Calculated properties

1. bare W(110), reaction AlMe2(OiPr) → AlMe(OiPr)* + Me* (AlMe2(OiPr) = isopropoxodimethylaluminium) at a full inhibitor layer of butanethiol (bound by BuSH → C4H9S* + ½ H2; 6.1 per nm²), less one molecule per cell,, 1.48 nm² cell, gas at 10 Pa: transition-state theory on rev-vdW-DF2//r²SCAN+rVV10 (remark: not checked against measurements; from a constrained structure, not a true saddle; the inhibitors move aside, over an unknown barrier; the product can fall back, so it assumes a further step that takes 1 s; the reference layer relaxed to a lower form; the top may be a constrained point on the way into the layer; with estimated vibrations) log10 of the net rate per site in s⁻¹, ignoring competing reactions (150 °C) -8.6, log10 of the net rate per site in s⁻¹, ignoring competing reactions (250 °C) -9.9, log10 of the net rate per site in s⁻¹, ignoring competing reactions (350 °C) -10.9
2. amorphous HfO2 film surface with an areal OH density of 6.7/nm², (cyclopentadienyl)trimethoxohafnium adsorbed on a full inhibitor layer of (dimethylamino)trimethylsilane (bound by SiMe3(NMe2) + H* → SiC3H9* + C2H7N; 2.5 per nm²), less one molecule per cell,, A = 1.19 nm², P = 10 Pa: transition-state theory on rev-vdW-DF2//r²SCAN+rVV10 (remark: not checked against measurements; one patch of a glass that a learned potential made; with estimated vibrations) log10 of the equilibrium fractional coverage by the intact molecule, ignoring reactions (250 °C) -8.0
3. clean TiN(100) surface, reaction Mo(cht)(CO)3 → C10H7MoO3* + H* (by C-H scission, on the surface's metal atoms; Mo(cht)(CO)3 = tricarbonyl(cycloheptatriene)molybdenum) at a full inhibitor layer of trimethoxy(propyl)silane (bound by Si(nPr)(OMe)3 → SiC5H13O2* + CH3O*; 1.7 per nm²), less one molecule per cell,, A = 1.78 nm², P = 10 Pa: transition-state theory on rev-vdW-DF2//r²SCAN+rVV10 (remark: not checked against measurements; from a constrained structure, not a true saddle; with estimated vibrations) log10 of the rate constant of the reaction from the adsorbed state in s⁻¹ (250 °C) -2.8
4. amorphous SiO2 film surface with an areal OH density of 4.1/nm², reaction O-H* + Ru(tmm)(CO)3 → O-Ru(CO)3(tmm·H)* (Ru(tmm)(CO)3 = tricarbonyl(trimethylenemethane)ruthenium) at a full inhibitor layer of (dimethylamino)dimethyl(3,3,3-trifluoropropyl)silane (bound by SiMe2(C2H4CF3)(NMe2) + H* → SiC5H10F3* + C2H7N; 2.1 per nm²), A = 1.45 nm², P = 10 Pa: transition-state theory on HSE06-D3(BJ)//r²SCAN+rVV10 (remark: not checked against measurements; from a constrained structure, not a true saddle; one patch of a glass that a learned potential made; the slab has a lower form; with estimated vibrations) Arrhenius activation energy of the reaction from the adsorbed state (250 °C) 1.51 eV, log10 of the rate constant of the reaction from the adsorbed state in s⁻¹ (250 °C) -2.6, log10 of the reverse rate constant in s⁻¹ (250 °C) 5.8, log10 of the forward rate per site in s⁻¹, ignoring the reverse reaction (250 °C) -11.6